Si(100)-(2×1), with one H on each dimer atom versus amorphous SiO2 with 4.1 OH per nm², initial uptake of (1-ethyl-1,4-cyclohexadiene)(ethylbenzene)ruthenium with no inhibitor, precursor at 10 Pa; transition-state theory on r2SCAN+rVV10 (no better than guessing on published processes) (remark: this method missed its lab check on sticking probabilities; first steps on ideal surfaces, not a film's selectivity; one patch of a glass that a learned potential made; the limits are for a further step that takes 1 s or no time; the reference surface relaxed to a lower form; the slab has a lower form; this approach missed its lab check on selectivity; uptake on H-terminated Si is rough; uptake on SiO2 is rough); decadic logarithm of the rate of uptake on H-terminated Si normalised to that on SiO$_{2}$ (lower bound, 150 °C) -6.7; decadic logarithm of the rate of uptake on H-terminated Si normalised to that on SiO$_{2}$ (lower bound, 250 °C) -6.7; decadic logarithm of the rate of uptake on H-terminated Si normalised to that on SiO$_{2}$ (lower bound, 350 °C) -6.2; upper bound on log10 of the ratio of the uptake rate on H-terminated Si to that on SiO$_{2}$ at 150 °C -2.3; upper bound on log10 of the ratio of the uptake rate on H-terminated Si to that on SiO$_{2}$ at 250 °C 0.5; upper bound on log10 of the ratio of the uptake rate on H-terminated Si to that on SiO$_{2}$ at 350 °C 1.4